Task: estimate the HSE06 + transition-state theory with r2SCAN prefactors result for an interstitial H₂ molecule in a-InGaO with In:Ga = 1:5 (averaged over sites lining the voids) (remark: a learned potential made the glass; not checked against measurements).
Answer: log₁₀(k/s⁻¹) of the lowest-barrier H₂ migration hop at 100 °C, q = 0 -1.2, log₁₀(k/s⁻¹) of the lowest-barrier H₂ migration hop at 250 °C, q = 0 2.6 and log₁₀(k/s⁻¹) of the lowest-barrier H₂ migration hop at 400 °C, q = 0 4.8

Task: estimate the LAK on r2SCAN geometries result for an O atom (neighbours Zn at 2.03 Å (which has 4 O), In at 2.14 Å (5 O), In at 2.15 Å (6 O), In at 2.26 Å (4 O); 3.28 Å from the defect) at an O vacancy holding one H (charge 0; as H on metal; the missing O was bonded to 2 In, 1 Ga and 1 Zn; nearest metals In at 1.7 Å, Zn at 1.9 Å, Ga at 2.5 Å, In at 2.7 Å and Zn at 3.9 Å) in amorphous phase of In-Ga-Zn-O with 1:2:1 cation stoichiometry (remark: a learned potential made the glass; this form is never the stable one in HSE06).
Answer: integrated s spin density within the atom's PAW sphere 0.006 electrons and p-projected spin density integrated over the atomic PAW sphere 0.053 electrons